First-principles data

[Tersoff (force field)] SiO2 (Cmcm), +0.5% biaxial strain in the (100) plane: elastic strain energy = 0.371 meV/atom, average in-plane stress (tensile positive) = 0.596 GPa